Computed values

ordered Mg$_{0.75}$Cd$_{0.25}$Te in P-43m, no. 215, $\mathrm{Er_{Cd}}$ defect, alloy with an ordered atomic arrangement / DD-RSH-CAM / distance from the Er atom to its nearest neighbour, Te (charge 0): 2.94 Å / displacement of the Er atom from the lattice site (charge 0): 0.47 Å / distance from the Er atom to its nearest neighbour, Te (charge -1): 2.95 Å / displacement of the Er atom from the lattice site (charge -1): 0.49 Å